Calculated properties

r²SCAN predicts that MoTe3O9 (space group P31c, #159) has an optical dielectric constant calculated with r2SCAN of 5.16. r²SCAN predicts that NbAlBa4O8 (space group Cmmm, #65) has a rigidity modulus of 53 GPa and an E of 137 GPa. r²SCAN gives W15O42(PO4)2 (space group R-3) an E_form of -2.27 eV/atom. r²SCAN predicts that NiYO3 (space group Pbcm, #57) has an E_form of -2.37 eV/atom. r2SCAN+U predicts that V2TaTiO5N (space group P1, #1) has a ρ_calc of 6.43 g/cc and a ΔE vs. competing phases of 42 meV/atom. r²SCAN predicts that Nb6MgO16 (space group P1, #1) (temperature: 300) has a lattice thermal conductivity along the most conductive direction at 300 K (BTE, r2SCAN) of 2.55 W m-1 K-1, an average lattice thermal conductivity κ_L at 300 K without isotope scattering (Boltzmann transport equation, r2SCAN) of 2.04 W m-1 K-1, a Γ_4ph/Γ_total of heat-carrying phonons at 300 K (r2SCAN, BTE) of 10.5 %, a Λ at κ_cum/κ_L = 0.5 (r2SCAN phonon BTE, 300 K) of 12.4 nm, a κ_L along a at 300 K (BTE, r2SCAN) of 2.10 W m-1 K-1 and a phonon thermal conductivity along b at 300 K from r²SCAN Boltzmann transport calculations of 1.94 W m-1 K-1. r²SCAN gives HfCeO4 (space group I41/a, #88) an E_form of -3.69 eV/atom. r²SCAN gives the (001) surface of Pt2GeP2S (space group P21) a γ_surf of 1.11 J m-2. r²SCAN gives the (101) surface of Ca3YO4 (space group C2/m) a vacuum work function of 3.13 eV. r2SCAN+rVV10 predicts that the (110) surface plane of WTiO4 (space group C2/m, #12) (remark: perhaps lowered by a distortion) has a γ_surf of 1.43 J m-2. r2SCAN+rVV10 predicts that InSb2S4Cl (space group C2/m) has an E_form of -0.56 eV/atom. r2SCAN+rVV10 gives ordered CdSe0.5S0.5 (space group Pna21, #33) a bulk modulus K of 58 GPa.